Computed values

[r2SCAN+D3(BJ)] rhombohedral Ga2S2Te (space group R-3m), -3% biaxial strain in the (0001) plane: D(E) averaged from about 0.2 eV below to about 0.2 eV above E_F = 0.224 states/eV per atom, strain energy per atom = 21.47 meV per atom, mean in-plane stress σ_∥ (positive = tensile) = -5.431 GPa
[DFT (PBEsol)] tetragonal TaRuCo2 (space group P4/mmm), +1.2% uniaxial strain along [100]: D(E) averaged from about 0.2 eV below to about 0.2 eV above E_F = 1.027 states/eV per atom, mean Fermi speed = 3.221 10⁵ m/s, strain energy per atom = 1.252 meV per atom, axial stress under uniaxial loading (tensile positive) = 2.682 GPa
[DFT (PBEsol)] orthorhombic Cr3Fe5 (space group Cmmm) (remark: doubtful): D(E) averaged from about 0.2 eV below to about 0.2 eV above E_F = 1.089 states/eV per atom, spin polarization near the Fermi level = -18.93 %, largest single-site spin moment (m_max) = 0.960 μB, MCA energy (positive for easy-axis anisotropy) = 0.024 meV per atom, magnetocrystalline anisotropy energy density (positive for an easy axis) = 0.361 MJ/m³, orbital part of the moment on the most strongly magnetic element = 0.029 μB
[r2SCAN+rVV10] Ga4NP2Sb (space group P3m1): D(E) averaged from about 0.2 eV below to about 0.2 eV above E_F = 0.108 states/eV per atom
[mBEEF] tetragonal BaCaTa2O6 (space group P4/mmm): D(E) averaged from about 0.2 eV below to about 0.2 eV above E_F = 0.240 states/eV per atom
[DFT (PBEsol)] orthorhombic Re2Ag (space group Fmmm): D(E) averaged from about 0.2 eV below to about 0.2 eV above E_F = 0.623 states/eV per atom, mean Fermi speed = 6.639 10⁵ m/s
[SOGGA11] Mn2CrGeS6 (space group R3), +3% uniaxial strain along [0001]: D(E) averaged from about 0.2 eV below to about 0.2 eV above E_F = 0.478 states/eV per atom, spin polarization near the Fermi level = -88.35 %, largest single-site spin moment (m_max) = 2.433 μB
[DFT (PBEsol)] tetragonal TiRhCu2 (space group I4/mmm): D(E) averaged from about 0.2 eV below to about 0.2 eV above E_F = 0.407 states/eV per atom, mean Fermi speed = 3.900 10⁵ m/s
[r2SCAN meta-GGA] Na2Cu3O4 (space group Immm): D(E) averaged from about 0.2 eV below to about 0.2 eV above E_F = 0.519 states/eV per atom
[rev-vdW-DF2] PbSiP2 (space group P3m1), -4.5% biaxial strain in the (0001) plane, other dimensions held: D(E) averaged from about 0.2 eV below to about 0.2 eV above E_F = 0.301 states/eV per atom, mean Fermi speed = 3.531 10⁵ m/s, strain energy per atom = 43.42 meV per atom, mean in-plane stress σ_∥ (positive = tensile) = -5.690 GPa
[r2SCAN meta-GGA] half-Heusler LiInSn: D(E) averaged from about 0.2 eV below to about 0.2 eV above E_F = 0.028 states/eV per atom, Voigt–Reuss–Hill shear modulus = 27.51 GPa, Young's modulus (Voigt–Reuss–Hill average) = 67.29 GPa, single-crystal elastic constant C11 = 68.64 GPa, single-crystal elastic constant C12 = 26.39 GPa, single-crystal elastic constant C44 = 32.83 GPa
[r2SCAN meta-GGA] orthorhombic Cu2GeS3 (space group Imm2): D(E) averaged from about 0.2 eV below to about 0.2 eV above E_F = 0.070 states/eV per atom
[r2SCAN meta-GGA] Pb2HfNbO6 (space group P4/mmm) (remark: doubtful): D(E) averaged from about 0.2 eV below to about 0.2 eV above E_F = 0.417 states/eV per atom
[r2SCAN meta-GGA] Zr6CBi (space group R-3): D(E) averaged from about 0.2 eV below to about 0.2 eV above E_F = 0.491 states/eV per atom, Voigt–Reuss–Hill shear modulus = 56.23 GPa, Young's modulus (Voigt–Reuss–Hill average) = 143.9 GPa, single-crystal elastic constant C11 = 186.0 GPa, single-crystal elastic constant C12 = 64.95 GPa, single-crystal elastic constant C13 = 72.51 GPa
[DFT (PBEsol)] orthorhombic Al2GaP2As (space group Immm), at 10 GPa: D(E) averaged from about 0.2 eV below to about 0.2 eV above E_F = 0.387 states/eV per atom
[DFT (PBEsol)] tetragonal Rh8Cu (space group I4/mmm), +1.5% shear strain between [001] and [100]: D(E) averaged from about 0.2 eV below to about 0.2 eV above E_F = 1.669 states/eV per atom, strain energy per atom = 1.550 meV per atom, shear stress = 2.456 GPa
[HSE06 hybrid DFT] tetragonal ScRh2NiB (space group P4/mmm): D(E) averaged from about 0.2 eV below to about 0.2 eV above E_F = 0.034 states/eV per atom
[optB88-vdW] tetragonal HfRh4Zn2Si (space group P4/mmm): D(E) averaged from about 0.2 eV below to about 0.2 eV above E_F = 0.222 states/eV per atom
[DFT (PBEsol)] tetragonal Zr2CoPtCu2Sn2 (space group P-4m2): D(E) averaged from about 0.2 eV below to about 0.2 eV above E_F = 0.292 states/eV per atom, Voigt–Reuss–Hill shear modulus = 39.32 GPa, Young's modulus (Voigt–Reuss–Hill average) = 109.0 GPa, single-crystal elastic constant C11 = 232.5 GPa, single-crystal elastic constant C12 = 97.75 GPa, single-crystal elastic constant C13 = 148.3 GPa
[HSE06 hybrid DFT] orthorhombic SrPd5Ga2 (space group Immm), +2.4% biaxial strain in the (100) plane: D(E) averaged from about 0.2 eV below to about 0.2 eV above E_F = 0.251 states/eV per atom, strain energy per atom = 9.722 meV per atom, mean in-plane stress σ_∥ (positive = tensile) = 3.378 GPa
[r2SCAN+D3(BJ)] rhombohedral TiSnPtTe6 (space group R3): D(E) averaged from about 0.2 eV below to about 0.2 eV above E_F = 0.556 states/eV per atom
[OFR2] Ti2VPtN (space group P4/mmm), -0.5% biaxial strain in the (110) plane: D(E) averaged from about 0.2 eV below to about 0.2 eV above E_F = 0.607 states/eV per atom, strain energy per atom = 0.974 meV per atom, mean in-plane stress σ_∥ (positive = tensile) = -2.301 GPa
[r2SCAN+rVV10] tetragonal Pd2CoIn (space group P4/mmm): D(E) averaged from about 0.2 eV below to about 0.2 eV above E_F = 0.418 states/eV per atom, mean Fermi speed = 4.627 10⁵ m/s, spin polarization near the Fermi level = -50.42 %, largest single-site spin moment (m_max) = 1.992 μB
[LAK] tetragonal TiAuTl2 (space group P4/mmm): D(E) averaged from about 0.2 eV below to about 0.2 eV above E_F = 0.667 states/eV per atom, mean Fermi speed = 3.787 10⁵ m/s
[r2SCAN meta-GGA] MgPd3Cu2 (space group P-3m1): D(E) averaged from about 0.2 eV below to about 0.2 eV above E_F = 0.204 states/eV per atom
[DFT-LDA] cubic HfPdAuAl (space group F-43m): D(E) averaged from about 0.2 eV below to about 0.2 eV above E_F = 0.434 states/eV per atom, mean Fermi speed = 6.067 10⁵ m/s
[r2SCAN+rVV10] 1T-VTe2: D(E) averaged from about 0.2 eV below to about 0.2 eV above E_F = 0.743 states/eV per atom, mean Fermi speed = 2.447 10⁵ m/s, spin polarization near the Fermi level = 73.65 %, largest single-site spin moment (m_max) = 1.614 μB
[rev-vdW-DF2] orthorhombic ZrNiSn (space group Cmcm): D(E) averaged from about 0.2 eV below to about 0.2 eV above E_F = 0.791 states/eV per atom
[DFT (PBEsol)] rhombohedral Co3Ni (space group R-3m): D(E) averaged from about 0.2 eV below to about 0.2 eV above E_F = 1.102 states/eV per atom, mean Fermi speed = 3.022 10⁵ m/s, spin polarization near the Fermi level = -72.40 %, largest single-site spin moment (m_max) = 1.624 μB
[rev-vdW-DF2] Hf2ZrSe4Te2 (space group P-3m1), +1.5% biaxial strain in the (0001) plane, other dimensions held: D(E) averaged from about 0.2 eV below to about 0.2 eV above E_F = 0.185 states/eV per atom, strain energy per atom = 4.326 meV per atom, mean in-plane stress σ_∥ (positive = tensile) = 1.698 GPa
[HSEsol] monoclinic MoIrNi (space group P21/m), -1% biaxial strain in the (001) plane: D(E) averaged from about 0.2 eV below to about 0.2 eV above E_F = 0.525 states/eV per atom, strain energy per atom = 3.978 meV per atom, mean in-plane stress σ_∥ (positive = tensile) = -4.744 GPa
[DFT (PBEsol)] Pb3SeTe2 (space group Cmmm), at 8 GPa: D(E) averaged from about 0.2 eV below to about 0.2 eV above E_F = 0.528 states/eV per atom